First-principles data

- SrO₂, slab cut parallel to the (100) plane, thickness ~10 Å, Se replacing the outermost O atoms: rMS-RPBEl CBM depth below vacuum 3.08 eV
- K2MgH4 (I4/mmm), (001) surface, 6.7 Å film: r²SCAN CBM depth below vacuum 0.34 eV
- K3BP2 (C2/c), (110) surface, 6.2 Å film: PBEsol CBM depth below vacuum 1.53 eV
- KHO (P21/c), (010) surface, 3.9 Å film: HSE06 CBM depth below vacuum 0.90 eV
- SnBr₂ (P-3m1, trigonal), two-dimensional crystal, 1L: rev-vdW-DF2 CBM depth below vacuum 4.43 eV
- Nb2Sn3S10 (C2/m), sheet, 1 layer: rVV10 CBM depth below vacuum 5.73 eV
- NaMg₂InSe₄ (100) surface (I-42m, tetragonal), 9.4 Å slab: BEEF-vdW CBM depth below vacuum 4.43 eV
- scheelite-type LuPO₄ (001) surface, 5.5 Å slab: r²SCAN CBM depth below vacuum 2.15 eV
- PbHfO₃ (010) surface (P2₁/m, monoclinic), 5.1 Å slab: TASK CBM depth below vacuum 0.95 eV
- MgHgZnS3 (Imm2), (010) surface, 4.0 Å film: r²SCAN CBM depth below vacuum 3.78 eV
- orthorhombic NaBF₄ (100) surface, 6.8 Å slab: PBEsol CBM depth below vacuum 1.53 eV
- Mg2Cd3S3Se2 (Imm2), (100) surface, 8.3 Å film: AM05 CBM depth below vacuum 3.79 eV
- CuIn₂AsTe₂ (100) surface (I-4m2, tetragonal), 8.7 Å slab: r²SCAN CBM depth below vacuum 4.07 eV
- Tl2MnCl2Br4 (I4/mmm), (101) surface, 22.8 Å film: r²SCAN CBM depth below vacuum 6.12 eV
- K₂PdS₂ (010) surface (Cmc2₁, orthorhombic), 11.5 Å slab: r²SCAN+SOC CBM depth below vacuum 2.70 eV
- KScTi₂O₆ (001) surface (C2/c, monoclinic), 5.9 Å slab: r²SCAN CBM depth below vacuum 2.07 eV
- MgCd₂Zn₃S₆ (10-10) surface (P31m, trigonal), 17.6 Å slab: AM05 CBM depth below vacuum 3.78 eV
- Ta₂TiSiC₄ (11-20) surface (P3m1, trigonal), 4.9 Å slab: HSE06 CBM depth below vacuum 3.87 eV
- HgTeCl (P-1, triclinic), two-dimensional crystal, thickness of 4 layers: PBEsol+D3(BJ) CBM depth below vacuum 4.65 eV
- MgGeN₂ (110) surface (I-42d, tetragonal), 8.3 Å slab: rev-vdW-DF2 CBM depth below vacuum 3.75 eV
- avogadrite (KBF₄) (Pnma, orthorhombic), (100)-oriented surface, 4.3 Å slab: r²SCAN+rVV10 CBM depth below vacuum 0.79 eV
- B₂PSb (11-20) surface (R3m, rhombohedral), 10.4 Å slab: rSCAN CBM depth below vacuum 4.69 eV
- In₂SiS₂Se (P-1, triclinic), two-dimensional crystal, 1L: HISS CBM depth below vacuum 2.74 eV
- ordered In₀.₅Al₀.₅P₀.₂₅Sb₀.₇₅ (010) surface (Cm, monoclinic), 8.7 Å slab: r²SCAN CBM depth below vacuum 3.91 eV